α-cristobalite SiO2(101) with 4.9 single silanols per nm², reaction O-GaMe2* + MeNH2 → O-GaMe(NHMe)* + CH4 (co-reactant's ligand exchange; following O-H* + GaMe3 → O-GaMe2* + CH4; the grafted Ga is bonded to one O and one OH of the surface), 1.63 nm² cell by HSE06-D3(BJ)//r2SCAN+rVV10 → calculated thin-slab band gap with surface states for the starting surface 6.05 eV, highest occupied level of the slab relative to the vacuum level before the reaction -7.37 eV, vacuum-referenced LUMO level of the slab prior to the reaction -1.32 eV, calculated band gap E_g of the thin slab with surface states at the transition-state geometry 6.08 eV, calculated electronic gap of the thin slab model with its surface states following the reaction and release of any volatile product 5.49 eV, highest occupied level of the slab relative to the vacuum level after the reaction and removal of any gaseous product -6.62 eV
(0001) surface of β-Si3N4 covered with NH2 (6.0 nm⁻²) and NH (6.0 nm⁻²), reaction N-H* + GeH4 → N-GeH3* + H2 (first ligand exchange), 1.50 nm² cell by HSE06-D3(BJ)//r2SCAN+rVV10 → calculated thin-slab band gap with surface states for the starting surface 4.14 eV, highest occupied level of the slab relative to the vacuum level before the reaction -4.86 eV, vacuum-referenced LUMO level of the slab prior to the reaction -0.73 eV, calculated band gap E_g of the thin slab with surface states at the transition-state geometry 3.85 eV, calculated electronic gap of the thin slab model with its surface states following the reaction and release of any volatile product 4.22 eV, highest occupied level of the slab relative to the vacuum level after the reaction and removal of any gaseous product -5.04 eV